Computed values

r²SCAN run on orthorhombic CsNa2P (Pmmn), neutral point defect Na_i, simulation box of 32 atoms finished: maximum host-atom displacement Δr_max = 0.677 Å
PET-OMat-S+D3(BJ) (machine-learned potential) run on monoclinic Mg2Cd4Se3Te3 (Cm), point defect Zn_Mg (next to 3 Se and 1 Te), sublattice concentration 1/6 finished: energy of substitution = 1.26 eV
r²SCAN+SOC run on orthorhombic Au3Mg4 (Fmmm) finished: density of states within about 0.4 eV of the Fermi energy = 0.303 states/eV per atom
GGA-PBEsol run on monoclinic Zn2SeTe (Cm) finished: mh* (harmonic average over directions) = 0.196 m0, shear modulus (VRH average) = 26.21 GPa, E_Hill = 68.14 GPa, νH = 0.300, aggregate compressional wave velocity VP = 4.049 km s⁻¹
N12-SX run on SrGaTaO5 (C2/c) finished: computed Eg^dir = 5.534 eV
HSE06+D3(BJ) run on trigonal In2Bi2Se5 (P-3m1), neutral point defect V_Se (next to 3 Bi), relative to the pure elements, supercell of 36 atoms (remark: doubtful: it includes the strain energy of another functional's geometry) finished: energy of formation = 1.81 eV
HISS+SOC run on cubic ZrAuGa(110) slab (F-43m), film 8.8 angstroms in thickness (remark: doubtful: the gap is so narrow that the bands may be crossed or inverted) finished: computed Eg^dir = 0.340 eV
GGA-PBEsol run on rhombohedral CrNbCN (R3m) finished: lowest ω_opt(Γ) (< 0 if imaginary) = 189.9 cm⁻¹
HSE run on triclinic Mg2CuAs2O8 (P-1), neutral point defect V_O (site 1 of 4), simulation box of 26 atoms finished: computed E_gap (HOMO-LUMO) = 3.104 eV, total spin magnetic moment of the cell = 2 μ_B, maximum spin magnetic moment on a single atom = 0.765 μ_B
r²SCAN-L run on MgLa2 (I4/mmm), Y substituting for La, 1 in 18 finished: density of states within about 0.4 eV of the Fermi energy = 1.265 states/eV per atom
r²SCAN run on alpha-BaCu2S2, neutral point defect V_S (site 2 of 2), simulation box of 40 atoms finished: mean radial displacement of the defect's first coordination shell (positive outward) = -0.554 Å, maximum host-atom displacement Δr_max = 2.420 Å
HSE06+D3 run on monoclinic BiIn2Sb3Te9 (Cm), two-dimensional crystal, 1 monolayer finished: average nearest-neighbor distance = 2.962 Å, z_max − z_min of the atomic positions = 7.370 Å, unit cell dimension a = 4.262 Å, cell parameter along the b axis = 22.00 Å
r²SCAN run on La3TiAlS7 (P63), Sn substituting for Al, 1 in 4 finished: unit cell dimension a = 10.13 Å, c = 6.308 Å, avg. dopant–NN distance (4 neighbors) = 2.390 Å, relative variation of the volume per atom = 0.553 %
r²SCAN run on rhombohedral Hf2GaN (R-3m) finished: unit cell dimension a = 3.196 Å, c = 20.74 Å, density = 11.97 g/cm3, average nearest-neighbor distance = 2.393 Å, avg. distance from Ga to its 12 NNs = 3.032 Å
HISS run on tetragonal Mg2SeTe(110) slab (I-42d), film 8.8 angstroms in thickness finished: computed energy gap = 3.74 eV
HISS+SOC run on RhAuIn4, (101) surface slab, thickness ≈ 7 Å, indexed as {111} in the underlying cubic cell finished: computed energy gap = 0.00 eV